{"formula": "InGaZnO4 in a low-density amorphous state at 5.53 g/cm³", "case": "Ga atom (neighbours O at 1.84, 1.87, 1.88 and 1.92 Å; nearest metal Ga at 2.82 Å; 2.29 Å from the defect) at an O vacancy (charge +2; the missing O was bonded to 1 Ga and 3 Zn; nearest metals Ga at 2.3 Å, Zn at 2.6 Å, Zn at 3.1 Å, Zn at 3.5 Å and Ga at 3.6 Å)", "xc": "LAK ΔSCF on r²SCAN geometries", "remark": "not checked against measurements; a learned potential made the glass; without the cell's charged background, about 0.2 eV higher per unit of positive charge", "core-electron binding energy shift ΔCEBE of Ga 2p from the Ga mean in the defect-free film [eV]": 0.70}
{"formula": "amorphous Ga-Zn oxide (Ga:Zn = 5:1)", "case": "Ga atom (with a share of the trapped electrons; neighbours O at 1.88, 1.91 and 2.01 Å; nearest metal Ga at 2.64 Å; 1.57 Å from the defect) at an O vacancy (charge 0; the missing O was bonded to 3 Ga; nearest metals Ga at 1.6 Å, Ga at 1.6 Å, Ga at 2.3 Å, Ga at 3.3 Å and Ga at 3.7 Å)", "xc": "r²SCAN ΔSCF", "remark": "not checked against measurements; a learned potential made the glass", "core-electron binding energy shift ΔCEBE of Ga 2p from the Ga mean in the defect-free film [eV]": -0.45}